| formula | space group | system | method | result | experimental value |
|---|---|---|---|---|---|
| OsIr | P6̄m2 | spin-paired calculation | r2SCAN meta-GGA | density 22.51 g/cc; E_coh 7.59 eV per atom; D(E_F) 0.69 per eV per atom | - |
| Be₂GaPTe₂ | P3m1 | - | r2SCAN meta-GGA | density 4.75 g/cc; energy relative to competing phases 18 meV atom⁻¹; E_coh 3.53 eV per atom | - |
| Cu₃FeGeS₅ | P1 | - | r2SCAN meta-GGA | density 4.37 g/cc; energy relative to competing phases 18 meV atom⁻¹; E_coh 3.95 eV per atom | - |
| Li(NH₃)Cl | P2₁ | - | optB86b-vdW | density 1.40 g/cc; energy relative to competing phases -25 meV atom⁻¹ | - |
| Cr₃SnC | Pm3̄m | - | r2SCAN meta-GGA | density 7.01 g/cc; E_coh 4.21 eV per atom; D(E_F) 0.56 per eV per atom | - |
| LiNbN₂ | Pc | - | r2SCAN+rVV10 | density 4.75 g/cc; E_coh 5.61 eV per atom | - |
| Sr2Ni5O12 | P-1 | no spin | r2SCAN+rVV10 | density 4.87 g/cc; E_coh 4.74 eV per atom | - |
| MnCr₅S₈ | I4̄m2 | - | r2SCAN meta-GGA | density 3.72 g/cc; energy relative to competing phases 15 meV atom⁻¹; E_coh 4.21 eV per atom | - |
| orthorhombic La₂Ti₂O₇ | Cmc2₁ | - | r2SCAN meta-GGA | density 5.78 g/cc; energy relative to competing phases 6 meV atom⁻¹; E_coh 7.01 eV per atom | La2Ti2O7 (monoclinic layered perovskite, P21): density 5.78 g/cm³ (theoretical density from unit cell) |
| benitoite (BaTiSi₃O₉) | - | - | r2SCAN meta-GGA | density 3.66 g/cc; energy relative to competing phases -21 meV atom⁻¹; E_coh 6.51 eV per atom | density 3.6 g/cm³ (298 K) |
| Ba₂Ac₃As₄ | C2/m | - | r2SCAN meta-GGA | density 5.99 g/cc; energy relative to competing phases 43 meV atom⁻¹; E_coh 4.42 eV per atom | - |
| Ba₂PtH₆ | Cmce | - | r2SCAN meta-GGA | density 6.07 g/cc; energy relative to competing phases -21 meV atom⁻¹; E_coh 3.31 eV per atom | - |
| Co2Ta4O13 | C2/m | - | r2SCAN+U | density 7.02 g/cc; energy relative to competing phases 56 meV atom⁻¹ | - |
| TlMgCl₃ | Pm3̄m | - | r2SCAN+rVV10 | density 4.61 g/cc; energy relative to competing phases 13 meV atom⁻¹; E_coh 3.46 eV per atom | - |
| Ba₂FeTaO₆ | Fm3̄m | - | r2SCAN meta-GGA | density 7.55 g/cc; energy relative to competing phases -32 meV atom⁻¹; E_coh 6.30 eV per atom | - |
| GdW2N4 | Pmm2 | - | r2SCAN meta-GGA | density 11.08 g/cc; energy relative to competing phases -71 meV atom⁻¹; E_coh 6.62 eV per atom; D(E_F) 0.27 per eV per atom | - |
| Sr2BiOsO6 | C2/m | - | r2SCAN meta-GGA | density 7.70 g/cc; energy relative to competing phases 25 meV atom⁻¹; E_coh 5.14 eV per atom | - |
| PbB₆ | Pm3̄m | - | r2SCAN meta-GGA | density 6.05 g/cc; E_coh 5.62 eV per atom | - |
| Na₂La₂SnSe₅ | Cm | - | r2SCAN+rVV10 | density 4.95 g/cc; energy relative to competing phases 22 meV atom⁻¹; E_coh 4.45 eV per atom | - |
| RbVMo2O8 | P-3m1 | - | r2SCAN+U | density 3.60 g/cc; energy relative to competing phases 1 meV atom⁻¹ | - |
| WTe2 | R3m | - | r2SCAN+rVV10 | density 9.38 g/cc; energy relative to competing phases 36 meV atom⁻¹; E_coh 4.55 eV per atom | WTe2 (Pmn21): density 9.43 g/cm³ |
| GdCrTeO₆ | P3̄1c | - | r2SCAN+U | density 6.35 g/cc | - |
| CuCl | P21 | no spin | r2SCAN meta-GGA | density 2.45 g/cc; E_coh 3.11 eV per atom | CuCl (F-43m): cohesive energy 3.16 eV per atom (heats of formation); CuCl (cubic, F-43m): density 4.14 g/cm³ (298 K) |
| ordered YAs₀.₂₅P₀.₇₅ | C2/m | - | r2SCAN meta-GGA | density 4.65 g/cc; energy relative to competing phases 3 meV atom⁻¹; E_coh 5.54 eV per atom; D(E_F) 0.07 per eV per atom | - |
| NiWMoO₇ | R3 | - | r2SCAN+U | density 4.12 g/cc; energy relative to competing phases 65 meV atom⁻¹ | - |
| KAgCrF₆ | P2/m | - | r2SCAN+U | density 3.72 g/cc; energy relative to competing phases 42 meV atom⁻¹ | - |
| KTl2(CO3)Cl | P63/mmc | - | r2SCAN+rVV10 | density 5.78 g/cc; energy relative to competing phases 7 meV atom⁻¹; E_coh 4.40 eV per atom | - |
| Sr₂Cr(BO₃)₂ | C2/m | - | r2SCAN+rVV10 | density 4.07 g/cc; energy relative to competing phases 103 meV atom⁻¹; E_coh 6.20 eV per atom | - |
| Na2PtSe2 | Immm | - | r2SCAN+rVV10 | density 6.02 g/cc; E_coh 3.68 eV per atom | - |
| Tl₄Cr₈O₂₅ | Cm | - | r2SCAN+U | density 4.63 g/cc; energy relative to competing phases 36 meV atom⁻¹ | - |
| cubic spinel Zn₂GeO₄ | - | - | DFT (PBE) | density 5.89 g/cc; energy relative to competing phases 85 meV atom⁻¹; E_coh 4.10 eV per atom | Zn2GeO4 (R-3): density 4.823 g/cm³ |
| BaRh3Pb5 | P6/mmm | - | r2SCAN meta-GGA | density 10.12 g/cc; energy relative to competing phases 76 meV atom⁻¹; E_coh 3.87 eV per atom; D(E_F) 0.55 per eV per atom | - |